Calculated properties

* LiCu2Al (Fm-3m, No. 225): r²SCAN atomic volume 12.4 Å3/atom